At the RPBE level, Sc2ZnSiO6 (P-6m2) (remark: doubtful: it includes the strain energy of another functional's geometry) shows a formation energy from the elements of -2.53 eV/atom.
At the PBEsol level, Al3As3Ga2N2 (Cm) (remark: doubtful: it includes the strain energy of another functional's geometry) shows a formation energy from the elements of -0.43 eV/atom.